DFT results

When bulk AgInSe2 (chalcopyrite, I-42d) is measured, the band gap is 1.2 eV (direct). HSE06 predicts that chalcopyrite silver indium selenide(1 1 0) in I-42d, No. 122 (thickness t = 6.6 Å) has a computed E_g of 2.21 eV. PBE gives Al4BAs5 in Cm a computed largest energy gap near the Fermi level of 0.288 eV and a computed energy gap between occupied and unoccupied states of 0.288 eV.